1. clean Ru(0001) surface, reaction Ti(NMe2)4 → C8H23N4Ti* + H* (by C-H scission; Ti(NMe2)4 = tetrakis(dimethylamido)titanium) at a full inhibitor layer of acetylacetone (enol) (bound by Hacac → C5H7O2* + ½ H2; 2.5 per nm²), 1.57 nm² cell, gas at 10 Pa: transition-state theory on rev-vdW-DF2//r²SCAN+rVV10 (remark: not checked against measurements; a product has no bond to the surface, and might desorb; assumes that the H is carried off; the inhibitors move aside, over an unknown barrier; with estimated vibrations) common logarithm of the net per-site reaction rate in s⁻¹ at 150 °C, competition from other reactions ignored -15.5, common logarithm of the net per-site reaction rate in s⁻¹ at 250 °C, competition from other reactions ignored -13.9, common logarithm of the net per-site reaction rate in s⁻¹ at 350 °C, competition from other reactions ignored -12.7
2. monoclinic hafnium oxide, Al atom occupying a Hf lattice site neighboring an Al atom occupying a Hf lattice site, charge 0, atom: O with 1 O at 1.48 Å, 1 Al at 1.86 Å and 1 Hf at 2.36 Å, 1.9 Å from the defect: r²SCAN ΔSCF (remark: such values missed their lab check) O 1s core-level shift relative to the same site in the perfect crystal 1.97 eV, O 1s binding energy minus its site-averaged value in the defect-free lattice 2.21 eV, initial-state O 1s binding-energy shift with respect to the corresponding site in the pristine crystal 1.80 eV, final-state term of the O 1s CLS (referenced to the equivalent site in the defect-free bulk) 0.17 eV
3. an O vacancy in amorphous In-Ga-Zn oxide (In:Ga:Zn = 3:1:1), 31 sampled sites that can trap electrons, Fermi level at the conduction band minimum: r2SCAN meta-GGA (remark: a learned potential made the glass; not checked against measurements) sites stable in the +2 charge state, as a share of all sites 97 %, sites stable in the 0 charge state, as a share of all sites 3 %
4. 1,4-di-tert-butyl-1,4-diazabutadiene adsorbed on bare Cu(111), coverage 0.67 per nm², intact: rev-vdW-DF2 minimum N-Cu distance between adsorbate N and surface Cu 2.07 Å
5. supported cluster of 4 ruthenium atoms on bare β-Mo$_2$N(001), lowest form found, unreacted with the surface: DFT (PBEsol) (remark: the same calculation in r2SCAN+rVV10 missed its lab check; rests on an intact structure that is metastable against reacting with the surface) E$_b$ = [n E$_{adatom}$/slab − E$_{cluster}$/slab − (n − 1) E$_{slab}$]/n 0.34 eV, adatom detachment energy (one atom, final state an isolated adatom) 0.64 eV, energy per atom relative to the bulk metal 1.36 eV, cohesive energy per atom of the adsorbed cluster, including its bonding to the surface, vs. free atoms (positive = bound) 6.40 eV, dissociation energy into adsorbed 2-atom and 2-atom clusters 1.33 eV
6. a-InGaZnO (In:Ga:Zn = 2:1:2), Zn atom (bonded to 4 O; 3.75 Å from the defect) at an O vacancy (charge +2; the missing O was bonded to 2 Ga and 1 Zn; nearest metals Zn at 2.1 Å, Ga at 2.3 Å, Ga at 2.8 Å, Zn at 3.1 Å and In at 3.1 Å): r2SCAN meta-GGA (remark: not checked against measurements; a learned potential made the glass; without the cell's charged background, about 0.2 eV higher per unit of positive charge; with the core hole its sign may differ) initial-state chemical shift of the Zn 1s binding energy from its mean in the defect-free film 0.19 eV, initial-state zinc 1s core-electron binding energy minus that of the same atom without the defect -0.03 eV
7. a-Si$_2$N$_2$O surface with 1.7 NH$_2$ nm⁻², 3.4 OH nm⁻² and 3.4 NH nm⁻², reaction Ru(tmm)(CO)3 → Ru(tmm)(CO)2* + CO (Ru(tmm)(CO)3 = tricarbonyl(trimethylenemethane)ruthenium) at a full inhibitor layer of (dimethylamino)trimethylsilane (bound by SiMe3(NMe2) + H* → SiC3H9* + C2H7N; 2.5 per nm²), less one molecule per cell,, 1.18 nm² cell: rev-vdW-DF2//r²SCAN+rVV10 (remark: not checked against measurements; its edge-sharing tetrahedra may be unusually reactive; one patch of a glass that a learned potential made; the slab has a lower form) apparent barrier (transition state vs. separated reactants) 1.41 eV, activation barrier from the adsorbed state 1.90 eV, ΔE$_{TS}$ = E$_{TS}$(with inhibitor) − E$_{TS}$(without inhibitor), best site on each surface 0.37 eV, ΔE, separated reactants → adsorbed products 0.94 eV, ΔE$_r$ for non-interacting reactants going to non-interacting products 1.18 eV
8. melt-quenched amorphous InGaZnO$_4$ (quench rate 270 K/ps), O atom (bonded to 2 In and 2 Zn; 2.97 Å from the defect) at an O vacancy holding one H (charge +1; as H on metal; the missing O was bonded to 1 In and 2 Zn; nearest metals Zn at 1.8 Å, In at 2.2 Å, Zn at 2.3 Å, In at 2.8 Å and Ga at 3.1 Å): HSE06 on r²SCAN geometries (remark: such values missed their lab check; a learned potential made the glass; includes a lasting rearrangement of the glass) ¹⁷O quadrupolar coupling constant C_Q 1.97 MHz
9. gas-phase dissociative electron attachment e⁻ + Hf(NH2)2(NMe2) → Hf(NH2)(NMe2) + NH2⁻: r²SCAN-D4//ωB97X-D3(BJ) (remark: not checked against measurements) thermodynamic threshold (T = 0 K) 4.08 eV
10. single gas-phase pair of neutral Ne and Cr atoms, lowest electronic state found, relative to the separate atoms: scalar-relativistic r²SCAN (remark: not checked against measurements) pair interaction energy at an interatomic distance of 2.6 Å 0.115 eV, pair interaction energy at an interatomic distance of 2.8 Å 0.061 eV
11. reaction PtF(g) → Pt(g) + F(g): PBE0-D3(BJ)//ωB97X-D3(BJ) (remark: not checked against measurements; a ground state's spin is unsure) BDE(0 K) 3.43 eV
12. a parallel bilayer of CdI2-type PbCl2 on InSe in AbbA BcA stacking, sites lettered from the bottom, anions in capitals, strained to a common lattice: DFT-LDA (remark: not checked against measurements) VBM relative to the vacuum level above -5.959 eV, E$_{CBM}$ − E$_{vac}$ (top side) -4.588 eV
13. an isolated pair of neutral Mg and Hg atoms, lowest electronic state found, positive if the Hg end is positive: scalar-relativistic r²SCAN μ(R = 2 Å) 0.80 D, μ(R = 2.2 Å) 0.63 D, μ(R = 2.4 Å) 0.45 D, μ(R = 2.6 Å) 0.29 D, μ(R = 2.8 Å) 0.15 D, μ(R = 3 Å) 0.03 D
14. clean W(110) surface, C atom (bonded to 3 H and C) of intact adsorbed MeCHO, coverage 0.88 per nm²: r²SCAN on r²SCAN+rVV10 geometries C Bader charge (ground state) -0.02 e, net Bader charge of the core-ionized carbon atom, core-hole charge included -1.11 e, Bader electron gain ΔN of the adsorbate in response to core ionization (overestimates the transferred charge) 0.50
15. one Au atom on a free-standing 1H-WSe$_2$ monolayer with a top-bottom Se vacancy pair at the closest possible separation: RPBE on r²SCAN+rVV10 geometries (remark: not checked against measurements) activation energy for penetration of the sheet from the site where it lands 2.55 eV
16. gas-phase dissociative ionization e⁻ + MoCl4(NEtMe) → MoCl3(NEtMe) + Cl⁺ + 2 e⁻: r²SCAN-D4//ωB97X-D3(BJ) (remark: not checked against measurements) thermodynamic threshold (T = 0 K) 15.58 eV
17. aqueous Si(OH)$_3$-OSi(OH)$_3$ + HF reaction (Si–O cleavage, SiO$_2$ cluster model), 3 further explicit waters, etchant at 1 mol/L, associative path: ωB97M-V/C-PCM//B3LYP-D4 (remark: this method missed its lab check; the change with temperature is unreliable) log10 of the reaction rate per bond in 1/s from the Eyring equation at 80 °C with 1 M etchant 1.8
18. perovskite (SrTiO$_3$)_4 containing 1 substitutional Hf at Ti positions, (001) film at +1% biaxial strain, space group P1: r²SCAN+rVV10 (remark: not checked against measurements; for one orientation of the dopants) effective number of neighbours coordinating hafnium 6, maximum hafnium offset with respect to its site in the ideal structure 0.05 Å, ⟨Ti–X⟩ bond length 1.949 Å, shortest bond distance involving titanium 1.875 Å, effective number of neighbours coordinating titanium 5.6, maximum titanium offset with respect to its site in the ideal structure 0.16 Å
19. β-silicon nitride, Sb atom occupying a Si lattice site, charge +1: r2SCAN meta-GGA minimum principal value of the onsite force-constant tensor Φ$_{ii}$ of the antimony atom 33.7 eV/Å², Sb self-force constant in the principal direction of intermediate stiffness 40.5 eV/Å², Sb self-force constant along the stiffest principal axis 45.2 eV/Å²
20. In-doped wurtzite AlN with In on 4.17% of cation sites, stress-free, one quasi-random Al46In2N48 cell, lowest unconstrained path found for polarization reversal in 48 formula units: r2SCAN meta-GGA (remark: not checked against measurements) energy barrier for polarization reversal 85.7 meV per formula unit
21. clean Ge(001)-(2×1) under −3.0% biaxial strain, neutral B atom on Ge's site, 1.20 nm² cell: r²SCAN+rVV10 mean bond length ⟨d(B–host)⟩ for B at a site in the 6th atomic layer 2.11 Å, mean length of the B atom's bonds to the host (in the ninth atomic layer) 2.12 Å
22. single gas-phase pair of neutral Cl and Rb atoms, lowest electronic state found: scalar-relativistic r²SCAN highest occupied orbital eigenvalue ε$_H$ at 0.2 Å -5.61 eV, highest occupied orbital eigenvalue ε$_H$ at 0.25 Å -6.36 eV, highest occupied orbital eigenvalue ε$_H$ at 0.3 Å -6.36 eV, highest occupied orbital eigenvalue ε$_H$ at 0.35 Å -5.84 eV, highest occupied orbital eigenvalue ε$_H$ at 0.4 Å -4.83 eV, highest occupied orbital eigenvalue ε$_H$ at 0.45 Å -4.14 eV
23. aqueous cleavage of the Ga-O bond of Ga(OH)2(H2O)-OZn(OH)(H2O)2 (a cluster model of an oxide of In, Ga, Zn or Sn, such as IGZO or ITO) by oxalic acid, 3 further explicit waters, etchant at 1 mol/L, a path on which the metal first binds the new group: r²SCAN-D4/SMD//B3LYP-D4 (remark: this method missed its lab check; includes the metal's uptake of water; the metal may hold too few waters; forms with a further bridge, which can be much lower, were left out) Gibbs free energy of the reactant complex relative to the separated reactants at 25 °C -49.7 kJ/mol, Gibbs free energy of the first intermediate (bond intact, new non-water ligand on the metal) relative to the separated reactants at 25 °C -54.5 kJ/mol, ΔG(IM2) relative to isolated reactants (bond unbroken, new metal-bound group other than H₂O, T = 25 °C) -74.5 kJ/mol, Gibbs free energy of the third intermediate (bond intact, new non-water ligand on the metal) relative to the separated reactants at 25 °C -51.8 kJ/mol, G$_{rel}$ of the product complex (25 °C, reference: infinitely separated reactants) -53.0 kJ/mol
24. reaction SiF* → F* + Si* on Si/Ti-terminated Ti5Si3(0001): rev-vdW-DF2 (remark: not checked against measurements; the program warned about an electronic state) reaction energy with each species adsorbed separately -1.25 eV